First-principles data

* Hf₃ZrTi₂N₆ [P2/m, monoclinic]: revPBE density of states within about 0.4 eV of the Fermi level 0.368 states/eV per atom
* Ga₃Al₂InSb₆ [Cm, monoclinic]: DFT (r2SCAN) (remark: doubtful: the cells may differ in a second way, such as a distortion that only some of them made, so their differences needn't come from the stated change) density of states within about 0.4 eV of the Fermi level 0.360 states/eV per atom
* WMoGeSi₃ [P4mm, tetragonal], neutral tungsten-on-molybdenum antisite, supercell size: 24 atoms: DFT (PBEsol) density of states within about 0.4 eV of the Fermi level 0.157 states/eV per atom
* FeNiB₂ [Amm2, orthorhombic]: DFT (r2SCAN) density of states within about 0.4 eV of the Fermi level 0.302 states/eV per atom, spin polarisation near the Fermi level 4.80 %, largest spin moment on one atom 1.456 μB